Calculated properties

r²SCAN predicts that CoNi2Pt (space group I-4m2) has a magnetic moment of 0.97 Bohr magnetons per atom.
r2SCAN+rVV10 shifted to the HSE06 gap gives C8H16CuIN2 (space group C2221) a photon energy at which the direct absorption coefficient reaches 1 μm⁻¹ of 4.64 eV, a computed absorption threshold measured from the band-gap energy of 0.34 eV, a photon energy at which the direct absorption coefficient reaches 10 μm⁻¹ of 5.66 eV, a coefficient of direct absorption for 589 nm light of 0.00 per μm and an ideal solar cell efficiency for a 0.5 μm thick absorber with direct absorption only of 0.0 %.